Calculated properties

At the HSE06 level, the (112̄0) surface of Rb₂YScS₄ (#164) (thickness t = 9.8 Å) shows an electron affinity of 1.79 eV.